{"compound": "K2LiP2Sc", "space_group": "Ibam, #72", "method": "r²SCAN+rVV10", "electron occupation of the 3p subshell per potassium atom": 6.0, "centre of gravity of the occupied K 3p states with respect to the top of the valence band [eV]": -14.46, "electron occupation of the 3d subshell per scandium atom": 1.7, "electron occupation of the 3p subshell per phosphorus atom": 4.5, "centre of gravity of the occupied P 3p states with respect to the top of the valence band [eV]": -1.37}
{"compound": "CGaMnTa", "space_group": "P-3m1, #164", "method": "DFT (r2SCAN)", "ΔEf [eV atom⁻¹]": -0.35}
{"compound": "PbPtNpO6", "space_group": "P-31c", "method": "DFT (r2SCAN)", "E_hull [meV per atom]": 54, "cohesive energy (E_coh) [eV atom⁻¹]": 5.15, "volumetric mass density [g/cm³]": 8.96, "formation enthalpy with spin-orbit coupling [eV atom⁻¹]": -1.829}
{"compound": "N3Ti4", "space_group": "C2/m, #12", "method": "DFT (r2SCAN)", "interband imaginary permittivity ε″ at 0.5 eV": 42, "interband imaginary permittivity ε″ at 0.75 eV": 29, "interband imaginary permittivity ε″ at 1 eV": 26, "interband imaginary permittivity ε″ at 1.25 eV": 28, "interband imaginary permittivity ε″ at 1.5 eV": 28, "interband imaginary permittivity ε″ at 2 eV": 19}